DFT results

* Ba2CrH6 (Fm-3m, No. 225): r2SCAN mean Bader charge (Ba) 1.39 e, mean Bader charge (Cr) 1.07 e, mean Bader charge (H) -0.64 e
* NbV3Ga2 (C2/m, No. 12): r2SCAN mean Bader charge (Nb) 0.43 e, mean Bader charge (V) 0.39 e, mean Bader charge (Ga) -0.79 e